Computed values

La3 Mg4 Sr1 [I4/mmm] / r²SCAN+SOC / calculated bandgap 0.00 eV
cubic GeTe [Fm-3m], at 2 GPa / HSE06 (remark: doubtful) / calculated bandgap 0.31 eV [experimental value: GeTe (amorphous) at ambient pressure: optical gap = 0.7 eV (amorphous)]